DFT results

amorphous In-Ga-Zn oxide (In:Ga:Zn = 1:3:6), O atom (bonded to 1 Ga and 3 Zn; 3.29 Å from the defect) at an O vacancy holding one H (charge +1; as H on metal; the missing O was bonded to 1 Ga and 3 Zn; nearest metals Zn at 1.7 Å, Zn at 1.9 Å, Zn at 2.2 Å, Ga at 2.9 Å and Zn at 2.9 Å) by HSE06 on r2SCAN geometries (remark: such values missed their lab check; a learned potential made the glass) → C_Q (e²qQ/h) of ¹⁷O -4.36 MHz
PtAl (space group P2_13), unsupported (111) film with a thickness of 0.56 nm, made, 8 atomic layers thick, inequivalent surfaces, Pt termination on top, cleaved 0.87 Å above the next Al plane, current in the [1-21] direction at 300 K by PBEsol on rescaled r2SCAN geometries (remark: not checked against measurements) → ballistic conductance per unit width at E − EF = -0.2 eV 3.54 G₀/nm, ballistic conductance per unit width at E − EF = -0.1 eV 3.82 G₀/nm, ballistic conductance per unit width at E − EF = +0.1 eV 2.40 G₀/nm, ballistic conductance per unit width at E − EF = +0.2 eV 2.55 G₀/nm
otherwise H-passivated (110) surface of Si, band of the Si-Cl stretch of Cl bonded to Si (mixed with the motion of the slab's own bonds; one mode per cell) at the reacting site before the step Cl* + H* → HCl(g) (at two bonded surface atoms (Si-Cl and Si-H)), cell area 1.3 nm² by r2SCAN+rVV10 → d_avg of the bonds involved in the stretching mode 2.090 Å, Cartesian interatomic force constant along the bond 12.7 eV/Å², portion of the band attributable to the stated motion 79 %
ion-pair dissociation of gaseous Ni(NH3) into Ni⁻ and NH3⁺ by electron impact by B2GP-PLYP-D3(BJ)//ωB97X-D3(BJ) (remark: not checked against measurements; a ground state's spin is unsure) → thermochemical onset at 0 K 9.72 eV
isolated Nb⁰–Xe⁰ atom pair, lowest unrestricted SCF solution located by scalar-relativistic PBE0 (remark: unlike r2SCAN's) → N↑ − N↓ at 1.3 Å separation 1, N↑ − N↓ at 1.5 Å separation 3, N↑ − N↓ at 1.6 Å separation 3
a-InGaZnO4 obtained at a quenching rate of 3 K ps⁻¹, In atom (bonded to 5 O at 2.00 to 2.28 Å), pristine, quenched model 2 by r2SCAN meta-GGA (remark: such values missed their lab check, which had only other elements; a learned potential made the glass) → C_Q(¹¹⁵In) -333 MHz, asymmetry ηQ of the quadrupole coupling tensor 0.25
Cl/NH-terminated β-Si3N4(0001) (6.0 Cl nm⁻², 6.0 NH nm⁻²), reaction Cl* + SiMe3(NMe2) → NMe2* + SiMe3Cl (SiMe3(NMe2) = (dimethylamino)trimethylsilane), A = 1.50 nm², P = 10 Pa by transition-state theory on optB88-vdW//r2SCAN+rVV10 (remark: r2SCAN+rVV10 missed its lab check on sticking probabilities; the saddle covers only part of the step) → activation energy of the reaction from the adsorbed state, from the local Arrhenius slope at 250 °C 3.57 eV, log10(k/s⁻¹) from the adsorbed state at 250 °C -26.5, log10(k_rev/s⁻¹) at 250 °C -26.1, log10 of the reactive uptake coefficient at 250 °C -38.5
gas-phase ligand exchange Mo(CH2CHCH2)Cp(CO)2 + Si2H6 → MoHCp(CO)2 + CH2CHCH2SiH2SiH3 by ωB97X-D3(BJ) → distance between the newly bonded Mo and H atoms in the first product 1.67 Å, BO_Mayer(Mo–H) of the new bond in product 1 0.80, Hirshfeld atomic charge of molybdenum in product 1 0.36 e, length of the newly formed Si–C bond in the second product 1.89 Å, MBO(Si–C) for the new bond in the second product 1.04, Si Hirshfeld charge (reaction site, product 2) 0.23 e
Cu2O(100) surface bearing 5.6 bridging OH groups per nm², representing the native oxide of copper, inhibitor layer of acetylacetone (enol) (bound by Hacac + OH* → C5H7O2* + H2O), 1.43 nm² supercell by optB88-vdW//r2SCAN+rVV10 (remark: r2SCAN+rVV10 missed its lab check on layers' densities and losses) → saturation density of molecules, until sites are exhausted or further molecules bind over 0.5 eV more weakly than the first 2.8 molecules per nm²
reaction Ir(cod)Cp(g) + 13 (CH3)2NNH2(g) → Ir(s) + 13 CH3NCH2(g) + 13 HCN(g) + 43/2 H2(g), cod: 1,5-cyclooctadiene by ωB97M(2) with measured sublimation enthalpies (remark: the same calculation in ωB97M-V missed its lab check) → reaction enthalpy at 298 K 17.41 eV
gaseous SnCl4(PH3), name: tetrachloro(phosphine)tin by PBE0-D3(BJ)//ωB97X-D3(BJ) (remark: not checked against measurements; DFT may falsely share the charge between the ion's pieces) → adiabatic ionization energy (cation is a weakly bound complex of fragments) 9.09 eV
AlMe2Cl adsorbed on a free monolayer of MoS2, non-dissociative adsorption, θ = 0.72 nm⁻² by ωB97M-V//r2SCAN+rVV10 (remark: not checked against measurements; counts from the monomer, though the vapour can be largely dimers) → ΔE_ads (negative means binding) -0.64 eV
amorphous WO3 with 4.1 OH/nm² (model of the native oxide on W), reaction MoCl5 → MoCl4* + Cl* at a full inhibitor layer of butanethiol (bound by BuSH + OH* → C4H9S* + H2O; 4.1 per nm²), less one molecule per cell,, A = 1.46 nm², P = 10 Pa by transition-state theory on rev-vdW-DF2//r2SCAN+rVV10 (remark: not checked against measurements; a product has no bond to the surface, and might desorb; from a constrained structure, not a true saddle; one patch of a glass that a learned potential made; the product can fall back, so it assumes a further step that takes 1 s; with estimated vibrations) → lg(r_net / s⁻¹) per site, competing pathways excluded, T = 250 °C -3.8, lg(r_net / s⁻¹) per site, competing pathways excluded, T = 400 °C -5.6, lg(r_net / s⁻¹) per site, competing pathways excluded, T = 550 °C -7.0
OH-terminated amorphous SiO2 (4.1 OH/nm²), reaction O-SiHCl2* + H2O → O-SiHCl(OH)* + HCl (co-reactant's ligand exchange; following O-H* + SiHCl3 → O-SiHCl2* + HCl; the grafted Si is bonded to one O of the surface), 1.45 nm² surface cell by HSE06-D3(BJ)//r2SCAN+rVV10 (remark: not checked against measurements; one patch of a glass that a learned potential made) → E_ads before reaction (negative = bound) -0.54 eV, reaction energy after desorption of the gaseous product, relative to the separated reactants -0.18 eV, best-site reaction energy including product desorption, from separated reactants to separated products (best of the sites found) -0.20 eV, reaction energy to the adsorbed product state, referenced to the separated reactants, before desorption -0.58 eV, energy cost of desorbing the gaseous product from the surface 0.40 eV
monoclinic (P21/c) Hf0.5Zr0.5O2 with Ge on 6.25% of the cation sites, clamped to the polar phase's (001) plane at +1% biaxial strain, in its own lowest orientation, one quasi-random Hf15Zr15Ge2O64 cell by r2SCAN meta-GGA (remark: not checked against measurements) → one third of the trace of the static dielectric tensor at fixed strain 19.0, clamped static ε⊥ with the long axis and the twofold axis in-plane 21.9, mean optical dielectric constant 4.67, smallest eigenvalue of the static εr tensor at zero strain change 16.0, middle eigenvalue of the static dielectric tensor at fixed strain 19.0, highest principal static relative permittivity at constant strain 21.9
*SiCl2(CH3)2 → *SiCl(CH3)2 + *Cl over W(110) by rev-vdW-DF2 (remark: this method missed its lab check) → activation energy (Ea) relative to the adsorbed reactant state 0.41 eV, transition-state energy relative to the gas-phase reactant -0.29 eV
B3-type AlN with B at 25% cation-site occupancy, stress-free, Al36B12N48 SQS supercell, one configuration by HSE06 on r2SCAN+rVV10 geometries (remark: not checked against measurements) → ΔE vs. wurtzite (B4) 70.9 meV per formula unit
splitting of surface-bound SiH3Cl into surface-bound SiH2Cl and one hydrogen adatom on the nickel/silicon-terminated (010) face of NiSi (b the shortest axis, c the longest) by RPBE//rev-vdW-DF2 (remark: not checked against measurements) → reaction energy relative to isolated adsorbed species, without coadsorbate interactions -0.55 eV
α-gallium mononitride, substitutional hydrogen impurity at the nitrogen site by r2SCAN meta-GGA → Q_Bader(H), q = +2 -0.55 e, Q_Bader(H), q = 0 -0.52 e
carbon-bridged OSG (SiCOH) with bridging CH2:O = 1:3 (model Si32C16O48H32), reaction Si-C + NH3 → Si-NH2 + H-C of one molecule with one Si-C bond, site selected as typical, Si–C distance 1.85 Å, first shell of 2 O and 2 C for the attacked Si, 2 H and 2 Si for the leaving C, Si–C–neighbor angles 110°, 110°, 111° by PBE0-D3(BJ) on r2SCAN+rVV10 geometries (remark: not checked against measurements; the glass is a bond-switching model) → E(pre-reaction complex) − E(empty glass) − E(free molecule) -0.50 eV
binding of HO2⁻ to [Cu(HO2)2(H2O)3] in water to give [Cu(HO2)3(H2O)2]⁻ and H2O, ligand, in any protonation state: peroxide by ωB97M-V/SMD//B3LYP-D4 with 12 explicit outer waters (remark: this method missed its lab check; the method's mean absolute error on like measurements is 1.8 log units) → log10 of the association constant at 25 °C 1.1, standard reaction Gibbs energy at 25 °C -6.0 kJ/mol
clean GaAs(001)-c(4×4)β surface, neutral Sb atom on As's site, 1.28 nm² surface cell by r2SCAN+rVV10 → average bond length between Sb in the outermost atomic layer and its host neighbors 2.70 Å, mean length of the Sb atom's bonds to the host (in the second atomic layer (a fourfold site next to two anions)) 2.66 Å, mean length of the Sb atom's bonds to the host (in the second atomic layer (a threefold site next to one anion)) 2.66 Å, mean length of the Sb atom's bonds to the host (in the fourth atomic layer) 2.62 Å, mean distance from antimony in the sixth atomic layer to its bonded host neighbours 2.58 Å, mean length of the Sb atom's bonds to the host (in the eighth atomic layer) 2.59 Å
the aqueous cleavage of the Si-H bond of SiH2(GeH3)-H (a cluster model of SiGe) by water, 3 further explicit waters, in pure water, direct path with no adduct by DLPNO-CCSD(T)/CBS//B3LYP-D4 plus ωB97M-V/SMD solvation (remark: this method missed its lab check) → Gibbs free energy of the reactant complex relative to the separated reactants at 25 °C 24.8 kJ/mol, free energy change at 25 °C from the separate reactants to the transition state for Si-O bond making, Si-H bond breaking and 4 H transfers 145.2 kJ/mol, Gibbs free energy of the product complex relative to the separated reactants at 25 °C -32.6 kJ/mol
amorphous oxide of Ga and Zn in the atomic ratio 1:5, Zn atom (bonded to 4 O at 1.89 to 2.03 Å), pristine, quenched model 1 by HSE06 on r2SCAN geometries (remark: such values missed their lab check; a learned potential made the glass) → nuclear quadrupole coupling constant C_Q of ⁶⁷Zn -6.3 MHz
niobium disilicide (NbSi2) (space group P6_422), (11-20) surface, outer planes as cut: NbSi2/Nb2Si2/Si2/NbSi2 at depths of 0.0/1.2/1.3/2.4 Å by rev-vdW-DF2 (remark: not checked against measurements) → vacuum work function 4.5 eV [measured: NbSi2 (P6222): work function 4.2 eV]
CF2 on clean hexagonal La2O3(0001), coverage 0.83 per nm², reacted: split into CO (with O from the surface, on La) and 2 × F (on La), 2 C-F bonds opened by r2SCAN+rVV10 (remark: not checked against measurements; other products may be lower) → reactive adsorption energy from the gas (negative if exothermic) -4.55 eV
elementary step NH* → H* + N* on the Si-terminated (111) surface of C54-TiSi2 by optB88-vdW//rev-vdW-DF2 (remark: the same calculation in rev-vdW-DF2 missed its lab check) → activation energy (Ea) relative to the adsorbed reactant state 1.21 eV
(0001) face of SiC (4H polytype) in which every outermost silicon atom carries one hydrogen atom, O atom (in ClMoO2; bonded to Mo; one of 2 alike) of the adsorbed product of the step Si-H* + MoO2Cl2 → Si-MoO2Cl* + HCl, θ = 1.02 nm⁻² by r2SCAN+rVV10 (remark: the product may have lower forms) → d(O–Mo) 1.68 Å, Δz above the uppermost heavy atom of the adsorbate-free surface 3.1 Å
mixed Mo/Te divacancy in a suspended 2H-MoTe2 monolayer by dielectric-dependent range-separated hybrid r2SCAN → upper end of the range of stable charges 1 e, lowest accessible stable charge state q -2 e
isolated Rb⁰–Au⁰ atom pair, lowest electronic state found, positive when Au carries the partial positive charge by scalar-relativistic r2SCAN → dipole moment function μ(R) at R = 0.35 Å -2.77 D, dipole moment function μ(R) at R = 0.4 Å -2.34 D, dipole moment function μ(R) at R = 0.45 Å -0.29 D, dipole moment function μ(R) at R = 0.5 Å -0.50 D, dipole moment function μ(R) at R = 0.6 Å -2.12 D, dipole moment function μ(R) at R = 0.7 Å -4.08 D
Mo(NH)(OH)Cl adsorbed on Mo/N-terminated β-Mo2N(001) by rev-vdW-DF2 → shortest bond from adsorbate Mo to surface Mo 2.57 Å, shortest adsorbate-to-substrate Cl–Mo bond distance 2.50 Å, shortest adsorbate-to-substrate N–Mo bond distance 2.05 Å, shortest adsorbate-to-substrate O–Mo bond distance 2.13 Å, molybdenum–chlorine bond length in the adsorbate 2.77 Å, molybdenum–nitrogen bond length in the adsorbate 1.87 Å
thermal ALD of RuAl on Al-terminated RuAl(100) from Ru(dmbd)(CO)3, then AlH3(N(CH3)3), doses: 10 Pa for 2 s then 100 Pa for 10 s, with 5 s purges, dmbd: 2,3-dimethylbutadiene by a mean-field microkinetic model on optB88-vdW//rev-vdW-DF2 (worse than guessing on published processes) (remark: this model missed its lab check; growth from the precursor alone may be false; the model has no sink for the precursor's carbon, so any that stays limits growth; some by-products' volatility is assumed; no growth of RuAl, with solid C favoured; that may be false, as this functional puts deposition too far uphill; not yet steady) → net Al growth per cycle at 100 °C 0.0069 atoms/nm², net Ru growth per cycle at 100 °C 0.00 atoms/nm²